RPBE on rescaled r2SCAN geometries predicts that a free-standing (110) slab, 1.82 nm thick, of cubic AlNi [Pm-3m, #221] (9 layers of atoms, upper face decorated with ordered hydrogen adatoms at an areal density of 8.6 nm⁻²) (remark: this method missed its lab check on elements' work functions) has an average work function of the top and bottom surfaces of 4.44 eV. optB88-vdW//rev-vdW-DF2 gives the elementary step Ta(CH2)* → Ta* + CH2* on the Si-terminated TaSi2(10-12) slab (remark: the same calculation in rev-vdW-DF2 missed its lab check; the barrier may be too low, as DFT didn't follow the whole path) a barrier height from the adsorbed reactant to the transition state of 1.02 eV. transition-state theory on r2SCAN-D4//PBE0-D3(BJ) gives the gas-phase reaction BaEt2 → BaHEt + C2H4 (remark: not checked against measurements; the saddle lies below the separated products) a log10 of the high-pressure-limit rate constant in s⁻¹ at 200 °C of 4.7, a log10 of the high-pressure-limit rate constant in s⁻¹ at 300 °C of 6.2 and a log10 of the high-pressure-limit rate constant in s⁻¹ at 400 °C of 7.3. r2SCAN+rVV10 predicts that a free-standing (101) film of 8 cation layers cut from polar orthorhombic (Pca21) HfO2 (polar axis c, with 3 × (O replaced by 2 F) on each face per 36 Å² cell) (remark: not checked against measurements; it may have no barrier to the lower form; only metastable; the k-mesh can miss a band edge) has an IP of the P+ surface of 8.64 eV, an ionisation energy I of the surface with negative bound charge of 10.22 eV, an electron affinity of the positive polar surface of 4.48 eV, a P− surface electron affinity of 6.06 eV and a computed E_gap (counting any surface states) of 4.16 eV. optB88-vdW//rev-vdW-DF2 predicts that atomic chlorine adsorbed as a layer on Ir(111) (1.03 nm² of surface per periodic cell) has a mean formation energy per adsorbate at 1.0 per nm², against Cl2(g) of -1.75 eV, a mean formation energy per adsorbate at 1.9 per nm², against Cl2(g) of -1.73 eV, a mean formation energy per adsorbate at 3.9 per nm², against Cl2(g) of -1.69 eV, a mean formation energy per adsorbate at 4.8 per nm², against Cl2(g) of -1.67 eV, a mean formation energy per adsorbate at 6.8 per nm², against Cl2(g) of -1.66 eV and a mean formation energy per adsorbate at 7.8 per nm², against Cl2(g) of -1.65 eV. ωB97M-V/SMD//B3LYP-D4 gives the third transition state in the aqueous cleavage of the Hf-O bond of Hf(OH)3-OTi(OH)3 (a cluster model of doped or mixed HfO2) by F⁻ (3 further explicit waters, etchant at 1 mol/L, a path on which the metal first binds the new group; at this point: Hf-O breaks) a Hf-O WBO (bond to leaving group) of 0.05, an intrinsic atomic orbital partial charge on the central hafnium atom of 1.81 e and an IAO partial charge of the leaving oxygen atom of -0.81 e. ωB97M-V/SMD//B3LYP-D4 gives the Si-Si bond-breaking attack of OH⁻(aq) on the Si(SiH3)(OH)2-SiH3 cluster model of silicon (1 M etchant, 3 more waters treated explicitly, associative channel) (remark: this method missed its lab check) a Gibbs free energy barrier at 25 °C (largest rise from the reactants or any preceding minimum) of 44.3 kJ/mol, a common logarithm of the transition-state theory (TST) rate per bond per second in 1 molar etchant at 25 °C of 5.0 and a log10 k_Eyring (second order, per bond, k in L mol⁻¹ s⁻¹, dilute limit, 25 °C) of 6.9. LAK on r2SCAN geometries gives an In atom (bonded to 6 O at 2.10 to 2.59 Å) in amorphous In-Ga-Zn-O (In:Ga:Zn = 3:1:2) (non-defective cell, melt-quench realization 1) (remark: such values missed their lab check, which had only other elements; a learned potential made the glass) a ¹¹⁵In quadrupolar coupling constant C_Q of -250 MHz. r2SCAN+rVV10 predicts that the reaction MeSH → CH3S* + H* (MeSH = methanethiol) on bare Ru(0001) (1.01 nm² cell) has a net Bader charge of the reacting S atom at the TS of -0.13 e and a net Bader charge of the reacting H atom at the TS of -0.03 e. RPBE predicts that cubic Rh [Fm-3m, #225] (relaxed (111)[11-2] shear, constant hydrostatic P = 8 GPa, stress and strain measured from the pressurized state) (remark: not checked against measurements) has a theoretical shear strength at the first true-stress peak of 12.5 GPa and an engineering shear strain at peak shear stress of 15.4 %. RPBE//r2SCAN+rVV10 predicts that GaN(0001), with NH2 on three in four of the top Ga atoms and NH3 on the rest, after replacing 2.9 NH2 per nm² by F (1.05 nm² cell) (remark: the polar slab has an unscreened field) has a ΔV_vac relative to the unmodified surface, referenced to the bulk-like potential in the slab interior of 0.45 eV. RPBE gives cubic Si [Fd-3m, #227] (uniaxial tension along [100] superimposed on a constant hydrostatic pressure of 4 GPa, other stress components relaxed, stress and strain relative to the hydrostatic state) (remark: not checked against measurements) a theoretical tensile strength, taken at the first true-stress peak of 28.0 GPa and an engineering tensile strain at peak stress of 25 %. B3LYP-D4/C-PCM with no outer waters gives the aqueous species MoO3(C2H2O3)²⁻ (distorted trigonal bipyramidal, singlet, ligand bound by 1 alcohol O and 1 carboxyl O; ligand, in any protonation state: glycolate) a largest harmonic vibrational wave number ν̃ of 3056 cm⁻¹. r2SCAN-D4/SMD//B3LYP-D4 with no outer waters predicts that ligand substitution in aqueous medium ([Sn(OH)4(H2O)2] + C2H8O7P2 ⇄ [Sn(C2H6O7P2)(OH)2(H2O)2] + 2 H2O) (ligand, in any protonation state: 1-hydroxyethane-1,1-diphosphonate) (remark: not checked against measurements, and ωB97M-V/SMD's mean absolute error on binding constants is 8.1 log units) has a logarithm of the equilibrium constant (log_10 K) at 25 °C of 15.0. HSE06 on r2SCAN geometries predicts that an In atom (bonded to 5 O at 2.07 to 2.27 Å) in amorphous indium zinc oxide with an atomic In:Zn ratio of 1:1 (non-defective cell, melt-quench realization 1) (remark: such values missed their lab check, which had only other elements; a learned potential made the glass) has a ¹¹⁵In quadrupolar coupling constant C_Q of 399 MHz. DFT (PBEsol) predicts that orthorhombic Co2MoB4 [Immm, #71] (relaxed using the r2SCAN functional, a the shortest axis and c the longest) has a ρ₀λ product along a (constant mean free path approximation) of 13.7 ×10⁻¹⁶ Ω m², a product of bulk resistivity and electron mean free path for current along b, with constant mean free path of 11.6 ×10⁻¹⁶ Ω m², a resistivity–mean free path product for transport along c, constant-λ approximation of 21.6 ×10⁻¹⁶ Ω m² and a ρλ product (constant mean free path, from the direction-averaged conductivity) of 14.6 ×10⁻¹⁶ Ω m². a collision-limit estimate on ωB97M(2)//PBE0-D3(BJ) predicts that the gas-phase reaction MoCpMe(CO)3 → MoMe(CO)3 + Cp (remark: not checked against measurements; far from the other functionals) has a log10 of an upper bound on the high-pressure rate constant in s⁻¹ at 200 °C of -28.9, a log10 of an upper bound on the high-pressure rate constant in s⁻¹ at 300 °C of -20.2 and a log10 of an upper bound on the high-pressure rate constant in s⁻¹ at 400 °C of -14.0. PBE0-D3(BJ) gives the gas-phase reaction TiI3 → TiI2 + I (remark: not checked against measurements) an enthalpy of reaction at 298 K of 279.2 kJ/mol and an entropy of reaction at 298 K and 1 bar of 130 J/(mol K). scalar-relativistic r2SCAN gives the Fe–Fe pair (neutral atoms, isolated) (spin treatment: unrestricted, state: lowest found) a number of unpaired electrons (nα − nβ) at r = 0.25 Å of 2, a number of unpaired electrons (nα − nβ) at r = 0.3 Å of 2, a number of unpaired electrons (nα − nβ) at r = 0.35 Å of 2, a number of unpaired electrons (nα − nβ) at r = 0.4 Å of 2, a number of unpaired electrons (nα − nβ) at r = 0.45 Å of 0.00 and a number of unpaired electrons (nα − nβ) at r = 0.5 Å of 0.00. hybrid DFT (HSE06) gives the carbon-germanium pair (CO–GeSi) in quartz (SiO2) [P3221, #154] (charge -1, spin 1/2, about C1 symmetry, nucleus: O with 2 Si at 1.59 to 1.63 Å, 2.76 Å from the atom with the most spin) a principal component of A(¹⁷O) with the smallest absolute value of -5.08 MHz, a ¹⁷O A-tensor eigenvalue of intermediate magnitude of -5.50 MHz, a ¹⁷O A-tensor eigenvalue of largest magnitude of -9.27 MHz and a core-polarization contribution to the ¹⁷O isotropic hyperfine coupling constant of 0.63 MHz. PBE0-D3(BJ)//ωB97X-D3(BJ) predicts that the gas-phase ion-pair formation e⁻ + B(O)H → BH⁺ + O⁻ + e⁻ (remark: not checked against measurements) has a thermochemical threshold Eth(0 K) of 17.77 eV. r2SCAN with semicore states predicts that an O atom (bonded to 3 In at 2.12 to 2.18 Å) in amorphous phase of InGaZnO4 (270 K/ps quench) (non-defective cell, melt-quench realization 1) (remark: such values missed their lab check; a learned potential made the glass) has a C_Q(¹⁷O) of 4.04 MHz. r2SCAN + T-matrix and Boltzmann transport gives a boron atom occupying a nitrogen lattice site (BN) in beta-Si3N4 (neutral defect at the 2c nitrogen position on the 3-fold axis, boron off-site after relaxation, direction-averaged) (remark: this method missed its lab check; this method makes the pure crystal's conductivity far too high; a defect's relative effect may be much too large) a defect density threshold for 10% suppression of κph at T = 300 K of 1.4e+19 cm⁻³ and a defect density threshold for 50% suppression of κph at T = 300 K of 2.5e+20 cm⁻³. LAK on r2SCAN geometries gives an O atom (bonded to 2 Ga and 1 Zn at 1.85 to 2.05 Å) in amorphous gallium zinc oxide with an atomic Ga:Zn ratio of 1:2 (non-defective cell, melt-quench realization 2) (remark: such values missed their lab check; a learned potential made the glass) a C_Q(¹⁷O) of 5.18 MHz.